Calculated properties

HSE06 ΔSCF on r2SCAN+rVV10 geometries gives an Al atom (bonded to 3 N, and to O of the surface) of intact adsorbed Al(NMe2)3 on a-HfO2 (6.7 OH/nm²) (θ = 0.84 nm⁻²) (remark: not checked against measurements; one small patch, and a learned potential made the glass; at best metastable, as a reacted form is lower) a core-level Al 2p3/2 binding-energy shift (relative to Al bonded to 3 N in gaseous Al(NMe2)3) of -0.60 eV.

G0W0@ωB97X-D3(BJ)//ωB97X-D3(BJ) gives gaseous InMe2(iPr-amd) (name: (N,N'-diisopropylacetamidinato)dimethylindium) (remark: not checked against measurements) a binding energy of occupied level 8 (counted from the highest, with levels of like energy grouped) of 12.6 eV, a binding energy of occupied level 9 (counted from the highest, with levels of like energy grouped) of 12.8 eV, a binding energy of occupied level 10 (counted from the highest, with levels of like energy grouped) of 13.3 eV, a binding energy of occupied level 11 (counted from the highest, with levels of like energy grouped) of 13.6 eV, a binding energy of occupied level 12 (counted from the highest, with levels of like energy grouped) of 13.7 eV and a binding energy of occupied level 13 (counted from the highest, with levels of like energy grouped) of 14.0 eV.

r2SCAN+rVV10//rev-vdW-DF2 gives the dissociation of Ta(CH3O)4(NH)* into Ta(CH3O)4N* and H* on N-terminated ε-TaN(10-11) (remark: this method puts whole depositions too far uphill) a reaction energy (each species adsorbed separately) of -0.88 eV.

PBEsol predicts that InP (P63mc) (wurtzite structure, in tension along [0001], other stresses relaxed) has a true tensile stress (at 15% tensile strain) of 12.4 GPa, a true tensile stress (at 16.7% tensile strain) of 12.6 GPa, a true tensile stress (at 17.5% tensile strain) of 12.5 GPa, a true tensile stress (at 18.8% tensile strain) of 12.3 GPa and a true tensile stress (at 20% tensile strain) of 11.8 GPa.